First-principles data

With DFT-r2SCAN, we obtain for Co₂In₃Ta₃ (No. 189) a net magnetic moment of 0.28 μB per atom.
Calculations on LiNaS₄Ta₂ (No. 164) with DFT-PBEsol yield a lowest optical phonon at the zone centre (negative if imaginary) of 45.46 cm⁻¹, a mean electronic relative permittivity of 11.06 and a long-wavelength refractive index (mean over directions) of 3.325.